First-principles data

Compound & System & Functional & Remark & Initial-state Zn 1s binding-energy shift (relative to its element's mean in the defect-free film) [eV] & Initial-state Zn 1s binding-energy shift (relative to the same atom without the defect) [eV] \\
\hline
amorphous InGaZnO4 with a low mass density of 5.24 g cm⁻³ & Zn atom (bonded to 4 O; 3.34 Å from the defect) at interstitial H (charge -1; as H on metal; nearest metals In at 1.8 Å, In at 1.9 Å, Zn at 2.8 Å, Zn at 3.0 Å and Zn at 3.3 Å) & r2SCAN & not checked against measurements; a learned potential made the glass; usually not the lowest form at this charge; includes a lasting rearrangement of the glass; without the cell's charged background, about 0.2 eV higher per unit of positive charge; with the core hole its sign may differ & -0.48 & -0.41 \\